DFT results

compound; system; theory; remark; ionization energy [eV]
InSbS3; atomically thin sheet; HSE06; doubtful; 6.63